* monoclinic La2 O7 Si2 (C2/m, monoclinic): SevenNet-l3i5+D3(BJ) (machine-learned potential) E_form -3.25 eV per atom
* monoclinic Be1 Pb3 S1 Se3 (Cm, monoclinic): DFT (r2SCAN) E_form -0.63 eV per atom
* hexagonal Lu1 Pt5 (P6/mmm, hexagonal): revTPSS (remark: doubtful: it includes the strain energy of another functional's geometry) E_form -0.59 eV per atom
* monoclinic Ce2 Ge1 Rh1 (P2_1/m, monoclinic): DFT (PBEsol) E_form -0.67 eV per atom
* orthorhombic Fe1 Ni4 Pt1 (Pmmm, orthorhombic): MACE-MPA-0 (machine-learned potential) E_form -0.09 eV per atom
* triclinic Al5 Ir1 Ni3 Ru1 (P-1, triclinic), P-1 chemical order, 33% hetero-pairs: DFT (PBEsol) E_form -0.56 eV per atom
* Mo3B2 (P4/mbm): r2SCAN+rVV10 E_form -0.41 eV per atom
* orthorhombic Al1 Ir1 Rh1 (Fmmm, orthorhombic): SevenNet-0 (machine-learned potential) E_form -0.38 eV per atom
* rhombohedral Bi1 Cd2 Ga1 O6 (R3, rhombohedral): DFT (r2SCAN) E_form -1.36 eV per atom
* Nb2Co4Al3 (P-3m1): DFT (LDA) (remark: doubtful) E_form -0.37 eV per atom
* Cu2InBO4 (I-4): DFT (r2SCAN) E_form -1.38 eV per atom
* MoWTe4 (P-6m2): LAK (remark: doubtful: it includes the strain energy of another functional's geometry) E_form -0.09 eV per atom
* orthorhombic ordered InP0.4Sb0.6 (Immm, orthorhombic): GAM (remark: doubtful: it includes the strain energy of another functional's geometry) E_form 0.36 eV per atom
* cubic C1 Se2 (Pa-3, cubic): MACE-MPA-0 (machine-learned potential) (remark: doubtful: it includes the strain energy of another functional's geometry) E_form 1.52 eV per atom
* tetragonal Cr1 Ga2 Ir2 Ni1 Ti2 (P-4m2, tetragonal): DFT (PBEsol) E_form -0.61 eV per atom
* Zr3Sc3Rh4In6 (Amm2): DFT (PBEsol) E_form -0.67 eV per atom